Crystal, Symmetry, Functional, Modulus of elasticity in shear [GPa], Young modulus [GPa]
Fe5Pt3, "Cmmm, No. 65", DFT (r2SCAN), 54, 149
BiAsO3, "P21/c, No. 14", DFT (r2SCAN), 23, 55
AgZnGaTe3, "Cm, No. 8", r2SCAN+rVV10, 19, 52
Cu5Sn4, "C2, No. 5", DFT (r2SCAN), 41, 108
Y2Tc3Ga, P63/mmc, DFT (r2SCAN), 47, 127
CoAl3O6, "Cm, No. 8", DFT (r2SCAN), 111, 282
Co2Ti3O8, "R-3m, No. 166", r2SCAN+U, 55, 146
KNa5Ba3O6, P21/m, r2SCAN+rVV10, 31, 78
ScSn, "Cmcm, No. 63", DFT (r2SCAN), 32, 85
Al3BC, "P63mc, No. 186", DFT (r2SCAN), 131, 305
MgSc7In23TcS48, R3, DFT (r2SCAN), 29, 79
AuRhS2, "P63/mmc, No. 194", r2SCAN+rVV10, 35, 95